Within r2SCAN, hexagonal Sc2CSb (space group P6_3/mmc) (at the lattice parameters of Ti2CSb) (remark: without LO-TO splitting) is found to have a highest optical phonon frequency at Γ of 639 1/cm.